Task: estimate the r2SCAN on HSE06 geometries result for Ta_Hf-Sc_Hf in orthorhombic HfO2 (Pca21) (charge -1, spin 1/2, about C1 symmetry, nucleus: Hf with 7 O at 2.01 to 2.25 Å, 3.9 Å from the atom with the most spin) (remark: hardly checked against measurements for such a metal; the electron may be partly the host's own; the isotropic part lacks core polarization).
Answer: isotropic ¹⁷⁷Hf hyperfine coupling a 7.56 MHz and axial ¹⁷⁷Hf hyperfine coupling b (A∥ = a + 2b) 0.49 MHz